Formula & Symmetry & Case & Functional & Remark & Result & experiment \\
\hline
Z-phase NbCrN & - & manganese at the chromium position, sublattice concentration 1/8 & DFT (r2SCAN) & doubtful & density of states within about 0.4 eV of the Fermi energy 0.397 states/eV per atom & - \\
Ca1 Si8 Sr3 & #155 & neutral vacancy on the silicon sublattice (site 2 of 2), 24-atom cell, chemical potentials of the pure elements & SCAN & doubtful: it includes the strain energy of another functional's geometry & energy of formation 1.07 eV & - \\
N5 Sc3 Y2 & #71 & (010) face, 4.7 Å slab & DFT (r2SCAN) & doubtful: it includes the strain energy of another functional's geometry & surface energy per unit area 1.10 J/m2 & - \\
CdHg4S5 & I-4m2 & neutral Hg interstitial, 30-atom cell, from the pure elements & DFT-PBEsol & - & energy of formation 2.06 eV & - \\
LiSrSbS3 & P21/c & (001) surface, 12.1 Å film & HSE06@PBE & - & computed smallest valence-to-conduction band gap at the same k-point 2.547 eV & - \\
La2 Lu1 O6 Y1 & #156 & - & DFT-PBEsol & - & isotropic shear modulus μ (Hill approximation) 35.97 GPa; Young's modulus (Voigt–Reuss–Hill average) 99.06 GPa; elastic stiffness constant C$_{11}$ 224.6 GPa; elastic stiffness constant C$_{12}$ 149.2 GPa; elastic stiffness constant C$_{13}$ 90.17 GPa & - \\
As1 Li1 Mn1 & #129 & tin at the arsenic position, 25% Sn doping & DFT-PBE & not the ground state & density of states within about 0.4 eV of the Fermi energy 0.500 states/eV per atom; spin polarization P close to the Fermi level -9.90 %; net spin magnetisation per cell 9.086 μB; maximum local spin moment 2.476 μB & - \\
Ru2 Si1 & #62 & (001) face, 7.4 Å slab & PET-OMAD-S (machine-learned potential) & - & surface energy per unit area 2.53 J/m2 & - \\
orthorhombic CaF$_2$ & - & (001) face, 13.9 Å slab & revTPSS & - & ionization energy 7.68 eV & CaF2 (Fm-3m): ionisation energy = 11.96 eV (printed as work function, Fermi energy plus half the gap) \\
Ag3 Pb1 & #225 & - & DFT (r2SCAN) & - & computed energy band gap 0.00 eV & - \\
MoWSi4 & Cmmm & (100) surface, 9.0 Å film & LDA (VWN) & - & density of states within about 0.2 eV of the Fermi energy 0.461 states/eV per atom & - \\
2H-Au & - & (0001) face, 17.0 Å slab & DFT-PBE & - & density of states within about 0.2 eV of the Fermi energy 0.318 states/eV per atom & - \\
As1 Bi1 In2 & #99 & 2D sheet, 2-layer stack & DFT (LDA) & - & density of states within about 0.2 eV of the Fermi energy 0.209 states/eV per atom & - \\
Se1 Te3 W2 & #156 & neutral tellurium antisite on the selenium site, calculated in a cell of 24 atoms & rev-vdW-DF2 & - & average nearest-neighbor outward relaxation at the defect site 0.058 Å; largest atomic shift in the host crystal 0.058 Å & - \\
Ge1 Ir1 Ni1 Si1 & #26 & (010) face, 5.9 Å slab & DFT-PBEsol & - & nearest-neighbor distance averaged over all atoms 2.304 Å; film thickness (nucleus to nucleus) 4.759 Å; minimum interatomic distance 2.271 Å & - \\
Mo3 N4 Ti1 & #187 & manganese at the molybdenum position (site 2 of 2), sublattice concentration 1/12 & hybrid DFT (HSE06) & - & net spin magnetisation per cell 2.122 μB; maximum local spin moment 3.598 μB & - \\
Cd1 S1 Se1 Zn1 & #160 & (11$\bar{2}$0) face, 6.1 Å slab & DFT-PBE & - & ionization energy 5.81 eV & - \\
Hg1 Mg1 Te3 Zn1 & #156 & (11$\bar{2}$0) face, 9.0 Å slab & HSE06@PBE & - & computed smallest valence-to-conduction band gap at the same k-point 2.197 eV & - \\
Cd1 Mg1 S1 Se1 & #156 & - & r2SCAN+D3(BJ)-ATM & - & computed energy band gap 2.01 eV & - \\
InAlO3 & Cc & - & DFT-PBE & - & computed energy band gap 2.27 eV & - \\
O6 Pb2 Ti1 Zr1 & #99 & - & DFT-PBEsol & - & lattice parameter a 3.989 Å; c 8.432 Å; D$_{calc}$ 8.037 g/cm³; nearest-neighbor distance averaged over all atoms 2.062 Å; average nearest-neighbor distance for titanium atoms 1.770 Å & - \\
NiAs-type SnCu & P63/mmc & neutral H interstitial, 32-atom cell & DFT-PBEsol & - & largest atomic shift in the host crystal 0.165 Å & - \\
TaSiC2 & R3m & (11-20) surface, 6.4 Å film & rev-vdW-DF2 & - & electron affinity (EA) 4.30 eV & - \\
C4 Si1 Sn3 & #215 & - & PBE+D3(BJ) & - & hole effective mass m$_h$* harmonically averaged over directions 0.511 mₑ & - \\